DFT results

transition-state theory on HSE06-D3(BJ)//r2SCAN+rVV10 run on OH-terminated amorphous HfO2 (6.7 OH nm⁻²), reaction O-H* + MoCl5 → O-MoCl4* + HCl at a full inhibitor layer of acetylacetone (enol) (bound by Hacac + OH* → C5H7O2* + H2O; 3.3 per nm²), 1.19 nm² cell, gas at 10 Pa (remark: not checked against measurements; a product has no bond to the surface, and might desorb; a surface atom is drawn up, over an unknown barrier; an electron may have moved between the precursor and the surface; from a constrained structure, not a true saddle; its electronic state is in doubt; one patch of a glass that a learned potential made; the adsorbed precursor is ionized, so this holds only at about one per cell; with estimated vibrations) finished: log10 of the site-normalised net rate (s⁻¹) at 250 °C, parallel reactions not considered = -1.6, log10 of the site-normalised net rate (s⁻¹) at 400 °C, parallel reactions not considered = -1.7, log10 of the site-normalised net rate (s⁻¹) at 550 °C, parallel reactions not considered = -1.7
transition-state theory on r2SCAN+rVV10 run on bare Ru(0001), reaction SiH(NMe2)3 → Si(NMe2)3* + H* (SiH(NMe2)3 = tris(dimethylamino)silane) at a full inhibitor layer of butanethiol (bound by BuSH → C4H9S* + ½ H2; 5.7 per nm²), less one molecule per cell,, 1.57 nm² cell, gas at 10 Pa (remark: not checked against measurements; a higher saddle may lie on the way; assumes that the H is carried off; with estimated vibrations) finished: log10 of the site-normalised net rate (s⁻¹) at 150 °C, parallel reactions not considered = -30.6, log10 of the site-normalised net rate (s⁻¹) at 250 °C, parallel reactions not considered = -25.5, log10 of the site-normalised net rate (s⁻¹) at 350 °C, parallel reactions not considered = -22.1
transition-state theory on rev-vdW-DF2//r2SCAN+rVV10 run on bare TiN(100), reaction SiMe2(nOct)(NMe2) → SiMe2(nOct)* + NMe2* (SiMe2(nOct)(NMe2) = (dimethylamino)dimethyl(octyl)silane), 1.78 nm² cell, gas at 10 Pa (remark: this method missed its lab check on sticking probabilities; crowded by its periodic images; the product can fall back, so it assumes a further step that takes 1 s; with estimated vibrations) finished: log10 of the site-normalised net rate (s⁻¹) at 150 °C, parallel reactions not considered = -7.7, log10 of the site-normalised net rate (s⁻¹) at 250 °C, parallel reactions not considered = -8.9, log10 of the site-normalised net rate (s⁻¹) at 350 °C, parallel reactions not considered = -10.1, log10 of the site-normalised net rate (s⁻¹) at 450 °C, parallel reactions not considered = -10.9
transition-state theory on rev-vdW-DF2//r2SCAN+rVV10 run on W(110), with half a layer of O in threefold hollows (2×1), reaction Ru(EtCp)2 → C14H17Ru* + H* (by C-H scission, on the surface's metal atoms; Ru(EtCp)2 = bis(ethylcyclopentadienyl)ruthenium), 1.13 nm² cell, gas at 10 Pa (remark: this method missed its lab check on sticking probabilities; assumes that the H is carried off) finished: log10 of the site-normalised net rate (s⁻¹) at 150 °C, parallel reactions not considered = 2.8, log10 of the site-normalised net rate (s⁻¹) at 250 °C, parallel reactions not considered = 2.1, log10 of the site-normalised net rate (s⁻¹) at 350 °C, parallel reactions not considered = 1.6, log10 of the site-normalised net rate (s⁻¹) at 450 °C, parallel reactions not considered = 1.3
transition-state theory on ωB97M-V//r2SCAN+rVV10 run on β-Si3N4(0001) with 6.0 OH and 6.0 NH per nm², carrying the product of Mo(cht)(CO)3 → Mo(cht)(CO)2* + CO, reaction Mo(cht)(CO)2* + H2 → MoH(CO)2(cht·H)*, 1.50 nm² cell, gas at 10 Pa (remark: not checked against measurements; an approximate top, which may be no true saddle; the precursor's own reaction is doubtful; the product can fall back, so it assumes a further step that takes 1 s; the slab has a lower form; with estimated vibrations) finished: log10 of the site-normalised net rate (s⁻¹) at 150 °C, parallel reactions not considered = -21.8, log10 of the site-normalised net rate (s⁻¹) at 250 °C, parallel reactions not considered = -19.8, log10 of the site-normalised net rate (s⁻¹) at 350 °C, parallel reactions not considered = -18.4, log10 of the site-normalised net rate (s⁻¹) at 450 °C, parallel reactions not considered = -17.5
transition-state theory on optB88-vdW//r2SCAN+rVV10 run on bare Cu(100), reaction HfCp(NMe2)3 → Hf(NMe2)3* + C5H5* (HfCp(NMe2)3 = (cyclopentadienyl)tris(dimethylamido)hafnium), 1.01 nm² cell, gas at 10 Pa (remark: r2SCAN+rVV10 missed its lab check on sticking probabilities; a higher saddle may lie on the way; crowded by its periodic images; the adsorbed molecule has a nearly broken bond; the product can fall back, so it assumes a further step that takes 1 s; with estimated vibrations) finished: log10 of the site-normalised net rate (s⁻¹) at 150 °C, parallel reactions not considered = 1.3, log10 of the site-normalised net rate (s⁻¹) at 250 °C, parallel reactions not considered = -0.2, log10 of the site-normalised net rate (s⁻¹) at 350 °C, parallel reactions not considered = -2.8, log10 of the site-normalised net rate (s⁻¹) at 450 °C, parallel reactions not considered = -4.8
transition-state theory on rev-vdW-DF2//r2SCAN+rVV10 run on Si(100)-(2×1), with one H on each dimer atom, carrying the product of Si-H* + Ru(cymene)(chd) → Si-Ru(cymene)(chd·H)*, reaction Ru(cymene)(chd·H)* + H2 → RuH(cymene)* + chd·H2, 1.18 nm² cell, gas at 10 Pa (remark: not checked against measurements; a lower path may exist; the precursor's own reaction is doubtful; the saddle may be that of another motion) finished: log10 of the site-normalised net rate (s⁻¹) at 150 °C, parallel reactions not considered = -6.9, log10 of the site-normalised net rate (s⁻¹) at 250 °C, parallel reactions not considered = -4.6, log10 of the site-normalised net rate (s⁻¹) at 350 °C, parallel reactions not considered = -3.0, log10 of the site-normalised net rate (s⁻¹) at 450 °C, parallel reactions not considered = -1.9
transition-state theory on optB88-vdW//r2SCAN+rVV10 run on non-crystalline RuO2 skin on Ru(0001) carrying 3.8 OH groups per nm² (native oxide of ruthenium, modelled), reaction O-H* + Ta(NMe2)5 → O-Ta(NMe2)4* + HNMe2 (Ta(NMe2)5 = pentakis(dimethylamido)tantalum), 1.57 nm² cell, gas at 10 Pa (remark: r2SCAN+rVV10 missed its lab check on sticking probabilities; a structure isn't fully relaxed; its electronic state is in doubt; one patch of a glass that a learned potential made) finished: log10 of the site-normalised net rate (s⁻¹) at 150 °C, parallel reactions not considered = 4.1, log10 of the site-normalised net rate (s⁻¹) at 250 °C, parallel reactions not considered = 4.1, log10 of the site-normalised net rate (s⁻¹) at 350 °C, parallel reactions not considered = 4.0, log10 of the site-normalised net rate (s⁻¹) at 450 °C, parallel reactions not considered = 4.0
transition-state theory on optB88-vdW//r2SCAN+rVV10 run on bare Co(0001) surface, reaction [C4H9O3P]H* + Ru(EtCp)2 → [C4H9O3P]Ru(EtCp)* + EtCpH (Ru(EtCp)2 = bis(ethylcyclopentadienyl)ruthenium) at a full inhibitor layer of butylphosphonic acid (bound by BuPO3H2 → PC4H10O3* + ½ H2; 5.4 per nm²), less one molecule per cell,, 1.47 nm² cell, gas at 10 Pa (remark: not checked against measurements; from a constrained structure, not a true saddle; the final products' energy is unknown; with estimated vibrations) finished: log10 of the site-normalised net rate (s⁻¹) at 150 °C, parallel reactions not considered = -39.1, log10 of the site-normalised net rate (s⁻¹) at 250 °C, parallel reactions not considered = -31.9, log10 of the site-normalised net rate (s⁻¹) at 350 °C, parallel reactions not considered = -26.9
transition-state theory on optB88-vdW//r2SCAN+rVV10 run on bare Rh(111) surface, reaction Ru(EtCp)2 → C14H17Ru* + H* (by C-H scission; Ru(EtCp)2 = bis(ethylcyclopentadienyl)ruthenium) at a full inhibitor layer of aniline (bound by aniline → C6H6N* + ½ H2; 3.0 per nm²), 0.99 nm² cell, gas at 10 Pa (remark: not checked against measurements; assumes that the H is carried off; crowded by its periodic images; its electronic state is in doubt; r2SCAN+rVV10's magnetism here may be an artefact; with estimated vibrations) finished: log10 of the site-normalised net rate (s⁻¹) at 150 °C, parallel reactions not considered = -7.3, log10 of the site-normalised net rate (s⁻¹) at 250 °C, parallel reactions not considered = -4.8, log10 of the site-normalised net rate (s⁻¹) at 350 °C, parallel reactions not considered = -4.2
transition-state theory on rev-vdW-DF2//r2SCAN+rVV10 run on amorphous SiO2 with 4.1 OH per nm², reaction RuCpEt(CO)2 → Ru(C5H5)Et(CO)* + CO (RuCpEt(CO)2 = dicarbonyl(cyclopentadienyl)(ethyl)ruthenium) at a full inhibitor layer of acetic acid (bound by AcOH + OH* → C2H3O2* + H2O; 3.4 per nm²), 1.45 nm² cell, gas at 10 Pa (remark: not checked against measurements; an unconfirmed saddle; one patch of a glass that a learned potential made; the separated products may be too high; the slab has a lower form; with estimated vibrations) finished: log10 of the site-normalised net rate (s⁻¹) at 150 °C, parallel reactions not considered = -22.3, log10 of the site-normalised net rate (s⁻¹) at 250 °C, parallel reactions not considered = -18.3, log10 of the site-normalised net rate (s⁻¹) at 350 °C, parallel reactions not considered = -15.5
transition-state theory on rev-vdW-DF2//r2SCAN+rVV10 run on amorphous WO3 with a surface OH density of 4.1 per nm², a proxy for native tungsten oxide, with the product of O-H* + MoOF4 → O-MoOF3* + HF in place, reaction MoOF3* + H2 → MoHOF2* + HF, 1.46 nm² cell, gas at 10 Pa (remark: not checked against measurements; one patch of a glass that a learned potential made; the precursor's own reaction is doubtful) finished: log10 of the site-normalised net rate (s⁻¹) at 150 °C, parallel reactions not considered = -13.7, log10 of the site-normalised net rate (s⁻¹) at 250 °C, parallel reactions not considered = -10.1, log10 of the site-normalised net rate (s⁻¹) at 350 °C, parallel reactions not considered = -7.8, log10 of the site-normalised net rate (s⁻¹) at 450 °C, parallel reactions not considered = -6.2
transition-state theory on r2SCAN+rVV10 run on pristine cubic TaN(100), distorted, reaction HfCp(OMe)3 → C8H13HfO3* + H* (by C-H scission, on the surface's metal atoms; HfCp(OMe)3 = (cyclopentadienyl)trimethoxohafnium), 1.54 nm² cell, gas at 10 Pa (remark: this method missed its lab check on sticking probabilities; a structure isn't fully relaxed; assumes that the H is carried off; its electronic state is in doubt; the ideal slab's distortion is peculiar to this cell; with estimated vibrations) finished: log10 of the site-normalised net rate (s⁻¹) at 150 °C, parallel reactions not considered = -1.2, log10 of the site-normalised net rate (s⁻¹) at 250 °C, parallel reactions not considered = 1.5, log10 of the site-normalised net rate (s⁻¹) at 350 °C, parallel reactions not considered = 3.2, log10 of the site-normalised net rate (s⁻¹) at 450 °C, parallel reactions not considered = 3.9